Calculated properties

monoclinic Fr$_{3}$CuAg$_{2}$Bi$_{2}$ in C2/m, on the lattice of Fr3CuAg2Sb2 | HSE06 | calculated bandgap energy: 1.33 eV
trigonal ZrPtSe$_{2}$Te$_{2}$ in P$\bar{3}$m1 | rev-vdW-DF2 | formation energy per atom: -0.84 eV per atom